| compound | space group | functional | volumetric mass density [g cm⁻³] | signed distance to the hull of all other phases (positive above) [meV atom⁻¹] | cohesive energy of the solid [eV atom⁻¹] | electronic DOS g(E_F) [per eV per atom] |
|---|---|---|---|---|---|---|
| LaPd₂In | P6₃/mmc, no. 194 | DFT (r2SCAN) | 8.76 | -9 | 4.48 | 0.49 |